Simulation summary

* Ag2WO4 (space group Pnn2): B3LYP ω_max(Γ) with LO-TO splitting 904 cm^-1
* wurtzite CdS: PBE0 ω_max(Γ) with LO-TO splitting 299 cm^-1; vs measured: zone-centre LO phonon 38.2 meV
* Ti3AlC2 MAX phase: AM05 (remark: the same as without the splitting, since it is a metal in AM05) ω_max(Γ) with LO-TO splitting 675 cm^-1
* trigonal Rb2ZrF6 (rubidium zirconium fluoride) (space group P-3m1): PBEsol ω_max(Γ) with LO-TO splitting 573 cm^-1